LAK predicts that Hf2Ag [I4/mmm] (r2SCAN structure) has a resistivity–mean free path product for transport along a, constant-λ approximation of 19.0 ×10⁻¹⁶ Ω m², a (ρ₀λ)_c, constant mean free path of 30.3 ×10⁻¹⁶ Ω m² and a resistivity times electron mean free path (same λ for all states, from the directional mean of the conductivity) of 21.7 ×10⁻¹⁶ Ω m².

PBE0-D3(BJ)//ωB97X-D3(BJ) predicts that the gas-phase dissociation AlMe3(OH2) → AlMe2(OH2) + CH3 (remark: not checked against measurements) has a bond dissociation energy (BDE) at 0 K of 3.51 eV.

optB88-vdW//rev-vdW-DF2 gives Al(CH3CH(CH2)CH3)2Cp adsorbed on Al-terminated γ-TiAl(110) (remark: the same calculation in rev-vdW-DF2 missed its lab check on binding energies; some starts fell apart, so it may be short-lived) a harmonic-oscillator adsorption free energy at 10 Pa, 200 °C of 0.59 eV, a harmonic-oscillator adsorption free energy at 10 Pa, 300 °C of 0.91 eV and a harmonic-oscillator adsorption free energy at 10 Pa, 400 °C of 1.22 eV.

GGA-PBEsol predicts that the band of the antisymmetric Si-Cl stretch of Cl bonded to Si (mixed with the motion of the slab's own bonds; the higher in wavenumber of 2 such; one mode per cell) at the reacting site after the step O-H* + SiCl4 → O-SiCl3* + HCl on amorphous SiO2 with 4.1 OH per nm² (1.5 nm² cell) (remark: not checked against measurements; one small patch, and a learned potential made the glass; the product may have lower forms; less sure, as it couples to atoms that were held; rough, from few k-points) has an in-plane IR intensity per cell (x + y) of 130 km/mol.

scalar-relativistic PBE0 predicts that a pair of neutral Li and Hg atoms in vacuum (lowest state identified, atoms colliding head-on, vs. initial relative kinetic energy) (remark: not checked against measurements) has a r_min at 1000 eV of 0.3615 Å and a r_min at 3000 eV of 0.2254 Å.

r²SCAN + SOC + Boltzmann transport with a constant mean free path gives the Lu-Rh-Sn compound LuRhSn [P6̄2m] (DFT-r2SCAN optimised crystal structure) (remark: not checked against measurements) an orbital MR (B ⊥ I, Bλ = 100 T nm, three-axis average) of 1.0 %, an orbital MR (B ⊥ I, Bλ = 1000 T nm, three-axis average) of 27 %, a longitudinal orbital magnetoresistance Δρ/ρ at Bℓ = 100 T nm, averaged over three axes of 0.38 % and a longitudinal orbital magnetoresistance Δρ/ρ at Bℓ = 1000 T nm, averaged over three axes of 8.6 %.

r²SCAN+rVV10 gives the (011) surface of polar orthorhombic (Pca21) ZrO2 (polar axis c, with water at a chemical potential of -1.0 eV from a free molecule's energy at 0 K, lowest termination found, mean of both sides, with H⁺ taken off on the polarization's positive face and H⁺ added on its negative one) (remark: not checked against measurements) a water coverage of 7.9 H2O per nm².

HSE06 ΔSCF on r²SCAN geometries predicts that an O atom (of a hydroxyl; neighbours Zn at 2.11 Å (which has 4 O), In at 2.28 Å (5 O), In at 2.48 Å (5 O); H at 0.982 Å; 0.98 Å from the defect) at interstitial H (charge +1; as a hydroxyl; nearest metals In at 2.5 Å, Zn at 2.7 Å, In at 2.8 Å, Ga at 2.9 Å and In at 3.1 Å) in amorphous In-Ga-Zn-O (In:Ga:Zn = 2:1:2) (remark: a learned potential made the glass; without the cell's charged background, about 0.2 eV higher per unit of positive charge) has a ΔEB(O 1s) with respect to the pristine-film O average of 1.21 eV.

r²SCAN+rVV10 predicts that titanium-doped ZrO₂ in the polar Pca2_1 phase, Ti on 6.25% of cation sites ((111) thin film, in-plane biaxial strain -2%, one Zr₃₀Ti₂O₆₄ quasirandom supercell, homogeneous ferroelectric switching with the path passing through the tetragonal polymorph) has a mean anion shift relative to the cation sublattice of 0.598 Å and an effective charge per anion over the polarisation reversal path of -1.98 e.

r²SCAN on r²SCAN+rVV10 geometries predicts that a C atom (bonded to H and 2 N; C-N 1.33 to 1.34 Å) of intact adsorbed 1,2,4-triazole on monoclinic HfO₂(1̄11) hydroxylated to 2.3 bridged and 2.3 terminal OH groups/nm² (coverage = 0.76/nm2) has an atoms-in-molecules (AIM) charge on C in the ground state of 1.09 e, a C Bader charge (core-hole state, incl. hole charge) of -0.19 e and a change in adsorbate Bader electron population from the ground state to the core-hole state (overestimates electron transfer) of 0.13.

scalar-relativistic LDA gives an isolated pair of neutral Al and Ni atoms (lowest electronic state found, relative to the separate atoms) (remark: not checked against measurements) an interaction potential at an internuclear distance of 1.8 Å of -2.803 eV and an interaction potential at an internuclear distance of 2 Å of -3.453 eV.

rev-vdW-DF2 predicts that CC(O)O adsorbed on Ir(111) has a closest C(ads)–Ir(surf) contact of 1.97 Å, a closest O(ads)–Ir(surf) contact of 2.10 Å, a carbon–carbon bond length in the adsorbate of 1.51 Å and a longest C-O bond length in the adsorbate of 1.33 Å.

r²SCAN predicts that an hcp Ru(0001) interlayer of 4 atomic planes between fcc Rh(111) leads (listed from the bottom up, strained by up to 0.4%, close-packed rows parallel, the two leads twinned) (remark: an idealized interface) has an areal Bader charge density of the bottom Rh of -1.3 e/nm², a Bader net charge per nm² of interface, Ru of 2.5 e/nm² and a net charge per unit area of the top Rh from Bader analysis of -1.2 e/nm².

LC-ωPBE predicts that a Si dangling bond (backed by three Si, a centre of the Pb family) near the interface of Si₂N₂O/Si(001) (0.8 Å into the Si from interface 1, total charge 0, reaction: Si• + NH3 → Si-NH2 + H) (remark: one path at one site in one model; the bonds that change differ from those named; the released atom ends up bonded, not free; not checked against measurements) has a transition-state energy relative to the isolated neutral dangling bond and gas-phase NH₃ of 1.76 eV.

GGA-PBEsol gives a kink in the step along [011] on the (100) surface of Cu [Fm-3m] (unreconstructed, from the vicinal (29 -5 3) surface with kinks 10.1 Å apart and terraces 9.1 Å wide, mean over the Cu atoms with 8 neighbours within 3.03 Å) an outward relaxation perpendicular to the vicinal surface relative to the bulk-terminated position of -0.06 Å, an average bond length change relative to bulk of -1.1 % and a centre of the occupied d band (εd − EF) of -2.45 eV.

r²SCAN gives migration of the W vacancy in tungsten [Im3̄m] (host-atom diffusion) a relaxation volume in the lowest-energy state of -5.0 Å^3 and a V_rel (saddle point) of -4.4 Å^3.